First-principles data

Crystal  Space group  System  Functional  Remark  log₁₀ of the defect's own diffusivity parallel to b (cm²/s, not multiplied by defect concentration) at 300 °C
ZrAl  Cmcm  Zr-Al divacancy  PBEsol + transition-state theory with r2SCAN vibrations  the same calculation in r2SCAN missed its lab check on diffusion in compounds; a lower path may exist  -19.9